Calculated properties

r2SCAN+rVV10 predicts that the band of the antisymmetric Zr-Cl stretch of Cl bonded to Zr (one mode per cell) at the reacting site after the step Hf-O-H* + ZrCl4 → Hf-O-ZrCl3* + HCl (earlier: HfCl4 binds at O-H and loses Cl as HCl, then H2O replaces the grafted group's Cl with OH, releasing HCl (three times)) on α-cristobalite SiO2(101) with 4.9 single silanols per nm² (1.6 nm² cell) (remark: such values missed their lab check in r2SCAN+rVV10; the product may have lower forms) has a harmonic vibrational frequency of 410 cm⁻¹ and an ω_harm (D in place of H) of 417 cm⁻¹.
HSE06 at r2SCAN's lattice gives C on Si's site next to Hf on Si's site in β-Si3N4 in P63/m (charge +1, C1 symmetry, local vibrational mode: the highest of 3, mainly a stretch of N-C) a harmonic frequency of 1386 cm⁻¹.
rev-vdW-DF2 predicts that the band of the antisymmetric deformation of GeH3 bonded to Ge (2 modes per cell) at the reacting site after the step GeH4(g) → GeH3* + H* (at neighbouring atoms of two dimers in one row (bare Ge and bare Ge)) on pristine Si(001)(2×1) (2.4 nm² cell) (remark: the product may have lower forms) has an intensity-weighted average harmonic wavenumber of 844 cm⁻¹.